Calculated properties

r²SCAN-D4 on a saddle from the learned potential OrbMol-v2 predicts that the ligand redistribution MoOF<sub>4</sub>(g) + Zn(C<sub>2</sub>H<sub>5</sub>)<sub>2</sub>(g) → MoO(C<sub>2</sub>H<sub>5</sub>)F<sub>3</sub>(g) + Zn(C<sub>2</sub>H<sub>5</sub>)F(g) (remark: not checked against measurements; DFT didn't confirm this saddle) has an E<sub>el</sub>(TS) − ΣE_el(isolated reactants) for the singlet path of -1.6 kJ mol⁻¹.